{"formula": "Zr3C2", "sg": "R-3m", "case": "dilute Ir impurity", "xc": "r2SCAN", "ΔH_sol(Ir) [eV]": 0.62, "E_sol(Ir) at the solubility limit [eV]": 2.72, "Ir-induced volume change per dopant atom [Å3]": 11.6}
{"formula": "Cu2ZnGeTe2S2", "sg": "P1", "case": "point defect Va_{S} (q = 0), S-rich", "xc": "r2SCAN", "E_f [eV]": 2.33}